Calculated properties

RPBE//rev-vdW-DF2 run on SiH3I/Mo3Si(110) (Si-terminated) (remark: the same calculation in rev-vdW-DF2 missed its lab check on binding energies; some starts fell apart, so it may be short-lived) finished: ΔG of adsorption at 200 °C and a pressure of 10 Pa, harmonic adsorbate model = 0.34 eV, ΔG of adsorption at 300 °C and a pressure of 10 Pa, harmonic adsorbate model = 0.60 eV, ΔG of adsorption at 400 °C and a pressure of 10 Pa, harmonic adsorbate model = 0.86 eV